[LAK on r²SCAN geometries] amorphous InGaZnO4 cooled from the melt at 270 K/ps, O atom (bonded to 1 In and 2 Ga; to 2 In and 2 Ga without the defect; 3.65 Å from the defect) at interstitial H (charge -1; as a hydroxyl; nearest metals Ga at 2.6 Å, Zn at 2.6 Å, Ga at 2.7 Å, Zn at 2.7 Å and In at 3.0 Å) (remark: such values missed their lab check; a learned potential made the glass; it may ionize in a larger cell; metals trap two of the electrons, and in HSE06 such forms are almost never as stable as charge +1; includes a lasting rearrangement of the glass): ¹⁷O NMR quadrupolar coupling parameter C_Q = 5.44 MHz